* Gd7LaNi8O16 (space group P-1): DFT-HSE06 (remark: the magnetic order is undecided) magnetic moment 0.2 μB/atom
* ordered In2Ge0.25Si1.75O7 (space group Cm): r2SCANh magnetic moment 0.0 μB/atom
* PbSeO3 (space group P21/m): optB86b-vdW magnetic moment 0.0 μB/atom
* BK3P2 (space group C2/c): r2SCAN+rVV10 magnetic moment 0.0 μB/atom
* CuNaTe (space group P4/nmm): r2SCAN+rVV10 magnetic moment 0.0 μB/atom
* Ge4Ti3Zr2 (space group Pnma): DFT-r2SCAN magnetic moment 0.0 μB/atom
* 2H-AgAlO2: DFT-HSE06 magnetic moment 0.0 μB/atom
* PtS2 (space group P-3m1): vdW-DF-cx magnetic moment 0.0 μB/atom
* ordered Rb0.5Na0.5OH (space group I4/mcm): r2SCAN+rVV10 magnetic moment 0.0 μB/atom
* CdGdNi2 (space group Pmma): DFT-r2SCAN (remark: the magnetic order is undecided) magnetic moment 1.8 μB/atom
* Br6Na2Ti (space group R-3): HSE06+D3 magnetic moment 0.0 μB/atom
* C2H4N4 (space group Cc): DFT-r2SCAN magnetic moment 0.0 μB/atom
* Mg2MnO6W (space group R3): r2SCAN+U+rVV10 magnetic moment 0.0 μB/atom
* tau-B6Ni23: DFT-r2SCAN magnetic moment 0.0 μB/atom
* BiCuOS (space group P4/nmm): DFT-r2SCAN magnetic moment 0.0 μB/atom
* 2H-NbSe2 (space group P6_3/mmc): r2SCAN+rVV10 (remark: the magnetic order is undecided) magnetic moment 0.3 μB/atom
* Ca2Pd4Ge3 (space group Cmcm): DFT-r2SCAN magnetic moment 0.0 μB/atom
* CdCu2Se2SnTe2 (space group Fmm2): r2SCAN+rVV10 magnetic moment 0.0 μB/atom
* TlC4N4H2 (space group C2/c): DFT-r2SCAN magnetic moment 0.0 μB/atom
* Dy4GeNi3 (space group Pmm2): r2SCAN+rVV10 (remark: 4f moments left out) magnetic moment 0.0 μB/atom
* CoO8W2Y (space group P2): r2SCAN+U (remark: the magnetic order is undecided) magnetic moment 0.0 μB/atom
* HfMgO12S3 (space group R3c): DFT-r2SCAN magnetic moment 0.0 μB/atom
* ordered Mg0.75Zn0.25Se (space group I-42m): DFT-r2SCAN magnetic moment 0.0 μB/atom
* Ca2GaGe3Pt4 (space group P-4m2): DFT-r2SCAN magnetic moment 0.0 μB/atom
* Ga3Ge2O14SbSr3 (space group P321): DFT-HSE06 magnetic moment 0.0 μB/atom
* O4SrW (space group P2_1/c): DFT-r2SCAN magnetic moment 0.0 μB/atom
* AlGa2Ti2 (space group P4/m): DFT-r2SCAN magnetic moment 0.0 μB/atom
* Pa15GeN16 (space group Im-3m): DFT-PBEsol magnetic moment 0.0 μB/atom
* Ag11CuAl12Se12S12 (space group P1): r2SCANh magnetic moment 0.0 μB/atom
* CuZn2GaTe4 (space group I-42m): HSE06+D3 magnetic moment 0.0 μB/atom
* AuSb15Si16Te48 (space group P1): r2SCAN+rVV10 magnetic moment 0.0 μB/atom
* HfK2O3 (space group P6_3/mcm): DFT-r2SCAN magnetic moment 0.0 μB/atom